ZrWC (P3m1), neutral hydrogen interstitial (H_i), cell size N_atoms = 27
functional: PBE
electronic DOS in a window of about ±0.4 eV centered on the Fermi energy: 0.499 states/eV per atom

In2ScN3 (Cmc21), neutral missing scandium atom (v_Sc), 24-site supercell, all Δμ = 0 relative to the elemental phases
functional: PBE
defect formation energy: 9.6 eV